Formula; Space group; Case; Functional; Electron affinity [eV]
In4AlN2As3; R3m; (11-20) facet, 3.9-Å-thick slab; r2SCAN+rVV10; 3.51